Simulation summary

When Zr2Zn2C in R-3m is calculated with DFT (r2SCAN), the 4d orbital population per Zr atom (occupied states) is 3.1, the centroid of the occupied Zr 4d PDOS (EF = 0) is -2.50 eV, the 3d orbital population per Zn atom (occupied states) is 10, the centroid of the occupied Zn 3d PDOS (EF = 0) is -7.63 eV, the 2p orbital population per C atom (occupied states) is 3.2 and the centroid of the occupied C 2p PDOS (EF = 0) is -3.35 eV.